formula, space group, theory, result
BaCo2Cu, "Cm, #8", DFT-PBEsol, magnetic moment 0.50 μB per atom
Fe4Al3, "I4/mmm, #139", DFT-r2SCAN, theoretical bandgap energy 0.00 eV